Computed values

With DD-r2SCAN, we obtain for the complex formed by an As vacancy and a Ga-on-As antisite defect in zinc-blende GaAs (No. 216) (net spin 1 μB at charge 0 and 0 μB at charge -1, in a metastable form at charge -1) (remark: from an extrapolated curve; such barriers missed their lab check, and real ones can be far lower) a hole capture barrier Eb (classical, CCD, initial charge state q = -1) of 0.22 eV.